Crystal & Case & Method & d(Ru–O_carboxyl) [angstrom] & Ru–oxo bond length [angstrom] & Shortest Ru–O(water) distance [angstrom] & Longest Ru–water bond distance [angstrom] \\
\hline
aqueous-phase [RuO(C$_{2}$O$_{4}$)(H$_{2}$O)$_{3}$] & octahedral, triplet, ligand bound by 2 carboxyl O; ligand, in any protonation state: oxalate & B3LYP-D4/C-PCM with no outer waters & 2.020 & 1.745 & 2.117 & 2.224 \\